## Y2NiPdO6 (space group C2/m, no. 12)
r2SCAN+U results
electron density of states mass: 8.9 m_e
effective density of conduction states at 300 K: 6.6e+20 per cm³
distance to the next conduction band of its spin: 0.08 eV
hole mass: 2.4 m_e
hole density of states mass: 2.4 m_e
effective density of valence states at 300 K: 9.1e+19 per cm³

## Y2CuAl8 (space group P4/mmm, no. 123)
DFT (r2SCAN) results
energy of formation: -0.35 eV per atom

## LaRhC2 (space group Cc, no. 9)
DFT (r2SCAN) results
interband ε2 (0.5 eV): 4.5
interband ε2 (0.75 eV): 4.7
interband ε2 (1 eV): 8.8
interband ε2 (1.25 eV): 8.0
interband ε2 (1.5 eV): 8.2
interband ε2 (2 eV): 18

## Nb3AuC2 (space group P6_3/mmc, no. 194)
DFT (r2SCAN) results
nearest neighbours (Nb–C): 2.14 Å
nearest neighbours (Nb–Au): 2.91 Å

## Cd2AuPuO6 (space group C2/m, no. 12)
r2SCAN shifted to the HSE06 gap results
refractive index at long wavelengths: 2.10
electronic permittivity: 4.41
refractive index at 589 nm: 2.16
birefringence at long wavelengths: 0.323
birefringence at 589 nm: 0.345
Abbe number: 23

## Pb4O(BO3)(PO4) (space group P2_1/c, no. 14)
r2SCAN shifted to the HSE06 gap results
refractive index at 589 nm (nearly perpendicular to the ab plane): 2.13
refractive index at 589 nm (along b): 2.19
refractive index at 589 nm (at 5° from a): 2.20

## Cs3MgCd2Cl9 (space group P-3m1, no. 164)
r2SCAN+rVV10 results
electron density of states mass: 0.32 m_e
effective density of conduction states at 300 K: 4.6e+18 per cm³
distance to the next conduction band: 2.58 eV
hole mass: 2.9 m_e
hole density of states mass: 10 m_e
effective density of valence states at 300 K: 8.1e+20 per cm³

## Y2Au6Al (space group P-3m1, no. 164)
DFT (r2SCAN) results
field gradient Vzz (Al): -0.40 ×10²¹ V/m²
field gradient's asymmetry (Al): 0.00
quadrupole coupling size (Al): 1.41 MHz
highest NQR line (Al): 0.423 MHz

## La3Ir2CuIn3 (space group P-62m)
DFT (r2SCAN) results
bulk modulus: 90 GPa

## YNi2Al10 (space group Cmcm)
DFT (r2SCAN) results
plasma frequency: 3.83 eV
rms Fermi velocity: 4.35 ×10⁵ m/s
resistivity times mean free path: 16.1 ×10⁻¹⁶ Ω m²
lowest plasma frequency: 2.95 eV
highest plasma frequency: 4.35 eV
resistivity times mean free path along best axis: 13.4 ×10⁻¹⁶ Ω m²

## TiFeNiPt (space group Pmmm)
DFT (r2SCAN) results
plasma frequency: 3.76 eV
rms Fermi velocity: 4.61 ×10⁵ m/s
resistivity times mean free path: 18.1 ×10⁻¹⁶ Ω m²
lowest plasma frequency: 3.72 eV
highest plasma frequency: 3.82 eV
resistivity times mean free path along best axis: 17.7 ×10⁻¹⁶ Ω m²

## Cs2PaI5Cl (space group I4mm, no. 107)
r2SCAN+rVV10 results
electron density of states mass: 16 m_e
effective density of conduction states at 300 K: 1.6e+21 per cm³
distance to the next conduction band of its spin: 0.00 eV
hole density of states mass: 20 m_e
effective density of valence states at 300 K: 2.3e+21 per cm³
distance to the next valence band of its spin: 1.49 eV

## C12H13N3O4 (space group Cc, no. 9)
r2SCAN with spin–orbit coupling results
valence spin splitting: 0.00 meV
conduction spin splitting: 0.00 meV

## Na3Sm3HfS8 (space group R-3m, no. 166)
DFT (r2SCAN) results
distance to the next valence band: 0.00 eV

## KAgSrCl4 (space group P2_1/m, no. 11)
r2SCAN+rVV10 results
hole mass (along b): 0.85 m_e
hole mass (at 2° from a): 16 m_e
hole mass (at 2° from the normal to the ab plane): 19 m_e

## TiO(IO3)2 (space group Cmc2_1, no. 36)
r2SCAN+rVV10 results
energy of formation: -1.22 eV per atom